{"compound": "glassy InGaZnO4", "system": "O atom (neighbours Ga at 1.81 Å (which has 3 O), Zn at 1.99 Å (4 O), In at 2.16 Å (6 O); 1.86 Å from the defect) at an O vacancy (charge +1; the missing O was bonded to 2 Ga and 1 Zn; nearest metals Ga at 1.7 Å, Ga at 1.8 Å, Zn at 2.0 Å, In at 3.7 Å and Zn at 3.8 Å)", "method": "HSE06 on r2SCAN geometries", "remark": "not checked against measurements; a learned potential made the glass; this form is never the stable one in HSE06", "isotropic ¹⁷O hyperfine coupling [MHz]": -109, "principal ¹⁷O hyperfine value (smallest in size) [MHz]": -92.0, "principal ¹⁷O hyperfine value (middle in size) [MHz]": -92.0, "principal ¹⁷O hyperfine value (largest in size) [MHz]": -142}